Calculated properties

Compound & Symmetry & Case & Theory & Result \\
\hline
Ni₅In₂ & Cccm & - & r2SCAN & V/N 13.3 Å³/atom \\
GeIBr2 & C2/m & - & LDA & me* 0.89 m0 \\
Mg₂ScNi₉ & R3̄m & +1% biaxial strain in the (0001) plane & PBEsol & V/N 12.6 Å³/atom \\
Hf₂Nb₂CN & P3m1 & on the lattice of Ti2Nb2CN & WC & D(E) averaged from about 0.2 eV below to about 0.2 eV above EF 0.565 states/eV per atom \\